DFT results

optB88-vdW run on HfZrN2 in C2/m finished: computed band-gap energy = 0.00 eV
GW (G₀W₀@PBE) run on RbNaH2O2 in Pm, ε_[001] = -3%, uniaxial finished: computed lowest direct band-gap energy E_dir = 5.266 eV
hybrid DFT (HSE06) run on SnGe4Si in Imm2, +2% biaxial strain in the (001) plane, other dimensions held finished: computed lowest direct band-gap energy E_dir = 0.201 eV
DFT-PBE run on Y2NiIn8 in P4/mmm finished: ΔE_f = -0.35 eV atom⁻¹
DFT-PBE run on Cr6RuPdN2 in P4/mmm finished: magnetic moment = 0.43 Bohr magnetons per atom
SevenNet-l3i5+D3(BJ) (machine-learned potential) run on Ba3HfTi2O9 in Amm2 (remark: without LO-TO splitting) finished: ω_max(Γ) = 694 cm^-1
DFT-PBE run on GaAlSb2 in P3m1 finished: ΔE_f = -0.15 eV atom⁻¹
GFN1-xTB (tight binding) run on GeSi13 in R3 finished: S-wave velocity of the polycrystalline material = 4.421 km s⁻¹, elastic-constant Debye temperature T_D = 521.2 K